4H-SiC, silicon on the carbon site neighboring a vanadium-for-silicon substitution, 4H polytype, charge -1, C3v symmetry, atom: the defect's Si, with 3 Si and 1 V as neighbours; DFT-r2SCAN; Einstein frequency along the stiffest axis (all other atoms fixed): 479 1/cm; single-atom vibrational frequency along the axis of intermediate stiffness with all other atoms frozen: 474 1/cm; Einstein-oscillator wavenumber ν̃_E for one atom vibrating along its axis of smallest force constant in an otherwise rigid lattice: 473 1/cm
h-BN in P63/mmc, Al on B's site next to C on B's site, at the measured lattice, charge +1, C1 symmetry, atom: the defect's C, with 3 N as neighbours; DFT-r2SCAN; Einstein frequency along the stiffest axis (all other atoms fixed): 1258 1/cm; single-atom vibrational frequency along the axis of intermediate stiffness with all other atoms frozen: 1165 1/cm; Einstein-oscillator wavenumber ν̃_E for one atom vibrating along its axis of smallest force constant in an otherwise rigid lattice: 694 1/cm
β-Ga₂O₃ in C2/m, #12, beryllium-for-gallium substitution neighboring a sulfur-for-oxygen substitution, charge -1, at a 4-fold site of Ga and a 3-fold site of O, Cs symmetry, atom: the defect's Be, with 3 O and 1 S as neighbours; PBEsol at r2SCAN's lattice; Einstein frequency along the stiffest axis (all other atoms fixed): 716 1/cm